DFT results

PET-OMat-S (machine-learned potential) run on AuPd₆Sb₂ (C2/m, monoclinic) finished: ΔE_f = -0.33 eV/atom
GGA-PBEsol run on Ir₂TaZr₅ (P-4m2, tetragonal) finished: ΔE_f = -0.44 eV/atom
HSE06+D3(BJ) run on Hf₂S₄Te₂V (C2/m, monoclinic), isolated sheet, 1 layer (remark: doubtful: it includes the strain energy of another functional's geometry) finished: ΔE_f = -1.17 eV/atom
r²SCAN run on ordered TiSbTe₀.₇₅Se₀.₂₅ (C2, monoclinic) finished: ΔE_f = -0.62 eV/atom
r²SCAN run on TiPt2Zn2 (C2/m) finished: ΔE_f = -0.68 eV/atom
r2SCAN+D3(BJ) run on IrPt₂S₆ (C2/m, monoclinic) finished: ΔE_f = -0.47 eV/atom
PET-OMat-S (machine-learned potential) run on Ag₆Al (R-3, rhombohedral) finished: ΔE_f = -0.05 eV/atom
WC run on Ni9Hf4Ti5 (P31m) (remark: doubtful: it includes the strain energy of another functional's geometry) finished: ΔE_f = -0.40 eV/atom
PBEsol+D3(BJ) run on Bi₄Ge₃O₁₂ (I-43d, cubic) (remark: doubtful: it includes the strain energy of another functional's geometry) finished: ΔE_f = -1.43 eV/atom
r²SCAN run on CoPt2Ni2Si4 (P3m1) finished: ΔE_f = -0.30 eV/atom
WC run on GeSiO4 (I41md) finished: ΔE_f = -2.17 eV/atom
r²SCAN run on RuTaTi₄ (C2/m, monoclinic) finished: ΔE_f = -0.27 eV/atom
r2SCAN+rVV10 run on Mg4Hf4SbAs3 (Amm2) (remark: doubtful: it includes the strain energy of another functional's geometry) finished: ΔE_f = -0.58 eV/atom
MS0 run on La2Y2Hf3 (Amm2) finished: ΔE_f = 0.17 eV/atom
PBEsol+D3 run on As₂In₅SbSnTe (P1, triclinic) (remark: doubtful: it includes the strain energy of another functional's geometry) finished: ΔE_f = -0.13 eV/atom
r²SCAN run on ordered Ta₀.₅Nb₁.₅TiPt (C2, monoclinic) finished: ΔE_f = -0.59 eV/atom
MACE-MPA-0 (machine-learned potential) run on ordered Ba₀.₅Sr₀.₅CuO₂ (P-1, triclinic) finished: ΔE_f = -1.80 eV/atom
vdW-DF-cx run on BaIrSO (P21/m) finished: ΔE_f = -1.49 eV/atom
MACE-MPA-0+D3(BJ) (machine-learned potential) run on CuC₄NH₃I (P-1, triclinic), isolated sheet, 1 layer finished: ΔE_f = -0.08 eV/atom
r²SCAN run on Ag₂Ba₄Pt (C2/m, monoclinic) finished: ΔE_f = -0.44 eV/atom
PBEsol+D3(BJ) run on CaCu₂GeS₄ (I-42m, tetragonal) (remark: doubtful: it includes the strain energy of another functional's geometry) finished: ΔE_f = -0.82 eV/atom
HSE run on Cu₂STe₂Zr (C2/m, monoclinic) finished: ΔE_f = -0.82 eV/atom
PET-OMAD-S (machine-learned potential) run on AgMg₅Sn₄ (P4/mmm, tetragonal) finished: ΔE_f = -0.17 eV/atom
PET-OMAD-S (machine-learned potential) run on As₂Ga₅InN₃P (Cm, monoclinic) finished: ΔE_f = -0.05 eV/atom
r2SCAN+SOC run on Ca₈Mg₄Sr (I4/mmm, tetragonal) (remark: doubtful: it includes the strain energy of another functional's geometry) finished: ΔE_f = -0.01 eV/atom
rVV10 run on BrDyS (Pmmn, orthorhombic) finished: ΔE_f = -2.15 eV/atom
GGA-PBEsol run on Mg4IrPdGe2 (P-6m2) finished: ΔE_f = -0.48 eV/atom
rev-vdW-DF2 run on CdI2-type Te₂Ti finished: ΔE_f = -0.72 eV/atom [measured: formation enthalpy -50.9 kcal/mol, or -0.736 eV/atom]
rev-vdW-DF2 run on C₂N₂TaTi₃ (R-3m, rhombohedral) (remark: doubtful: it includes the strain energy of another functional's geometry) finished: ΔE_f = -1.43 eV/atom
r2SCAN+D3(BJ)-ATM run on O₇PV₃ (R3m, rhombohedral) (remark: doubtful: it includes the strain energy of another functional's geometry) finished: ΔE_f = -2.58 eV/atom
GGA-PBEsol run on CuZn₆Zr₂ (P-3m1, trigonal) finished: ΔE_f = -0.23 eV/atom
HSE run on Y5Sc3As8 (R-3m) finished: ΔE_f = -1.72 eV/atom